Calculated properties

Within HSEsol, TiZnGa (space group P6$_3$/mmc, No. 194) is found to have a density of states within about 0.4 eV of the Fermi level of 0.284 states/eV per atom.
NpAlGa (space group P6/mmm, No. 191) (1/1 SL) was studied in r2SCAN-L, where its density of states within about 0.4 eV of the Fermi level equals 1.117 states/eV per atom, its spin polarisation near the Fermi level equals 29.82 % and its largest spin moment on one atom equals 3.751 μB.
Within rVV10+SOC, HfVSe2S2 (space group P-3m1) (2 + 2 superlattice) is found to have a density of states within about 0.4 eV of the Fermi level of 0.536 states/eV per atom, a largest spin moment on one atom of 1.250 μB and a largest orbital moment on one atom, in size of 0.023 μB.
Within r²SCAN, Ti$_6$GeSb (space group Amm2, No. 38) (1/1 SL) is found to have a density of states within about 0.4 eV of the Fermi level of 0.910 states/eV per atom.
Ta$_3$Ti$_3$WIr$_5$ (space group Cmm2, No. 35) (1/1 SL) was studied in BEEF-vdW, where its density of states within about 0.4 eV of the Fermi level equals 0.696 states/eV per atom.
IrGe (space group Pnma, No. 62) was studied in MVS, where its density of states within about 0.4 eV of the Fermi level equals 0.456 states/eV per atom.
Within PBEsol, Fe$_3$CoAl$_4$ (space group P4/mmm, No. 123) is found to have a density of states within about 0.4 eV of the Fermi level of 0.963 states/eV per atom, a spin polarisation near the Fermi level of -49.76 % and a largest spin moment on one atom of 0.718 μB.
Within N12, La$_2$FeRuAl$_6$ (space group P4/mmm, No. 123) (2/2 SL) is found to have a density of states within about 0.4 eV of the Fermi level of 0.478 states/eV per atom.
Within r²SCAN, UPt$_4$Sn (space group F$\bar{4}$3m, No. 216) is found to have a density of states within about 0.4 eV of the Fermi level of 0.949 states/eV per atom, a spin polarisation near the Fermi level of 60.41 % and a largest spin moment on one atom of 2.236 μB.
HfZrInN (space group P2/c) (2 + 2 superlattice) was studied in r²SCAN, where its density of states within about 0.4 eV of the Fermi level equals 0.383 states/eV per atom.
Within r²SCAN, TaNbPt (space group Fmmm, No. 69) is found to have a density of states within about 0.4 eV of the Fermi level of 0.768 states/eV per atom.
Within revTPSS, Lu$_2$SbAs (space group R$\bar{3}$m, No. 166) is found to have a density of states within about 0.4 eV of the Fermi level of 0.169 states/eV per atom.
Within HISS, AlAg (space group P$\bar{6}$m2, No. 187) (1/1 SL) is found to have a density of states within about 0.4 eV of the Fermi level of 0.195 states/eV per atom, a shear modulus (Hill average) of 42.63 GPa, a Young's modulus (Hill average) of 111.6 GPa, a Poisson's ratio (Hill average) of 0.308, a longitudinal speed of sound in a polycrystal of 4.777 km/s and a transverse speed of sound in a polycrystal of 2.515 km/s.
In$_4$SeS (space group Amm2, No. 38) was studied in optB88-vdW, where its density of states within about 0.4 eV of the Fermi level equals 0.288 states/eV per atom.
TiNb (space group Pmmn, No. 59) was studied in TASK, where its density of states within about 0.4 eV of the Fermi level equals 1.464 states/eV per atom.
HfZr$_3$Ti$_3$In (space group P3m1, No. 156) (2/2 SL) was studied in r²SCAN, where its density of states within about 0.4 eV of the Fermi level equals 1.019 states/eV per atom.